Li1 Ni4 Zn8 (space group I4/mmm) was studied in r²SCAN, where its shear elastic modulus equals 52 GPa and its Young modulus equals 134 GPa.
Bi1 Ga2 Te4 (space group P4/nnc) was studied in r2SCAN+rVV10, where its average volume per atom equals 32.9 Å³/atom.